At the PET-MAD-S 1.6 (machine-learned potential) level, HfWTi$_{2}$Si$_{4}$ (space group Pm) (-0.8% uniaxial strain along [100]) shows a volume per atom of 14.9 Å³ per atom.
According to DFT (PBEsol), NbWO$_{4}$ (space group Cmmm) (-0.8% uniaxial strain along [010]) has a volume per atom of 11.3 Å³ per atom.
At the WC level, Cu3In (space group P-3m1) (at 6 GPa) shows a volume per atom of 13.7 Å³ per atom.
According to DFT-LDA, Zr$_{2}$InS$_{3}$ (space group P$\bar{3}$m1) (at 0.5 GPa) has a volume per atom of 20.0 Å³ per atom.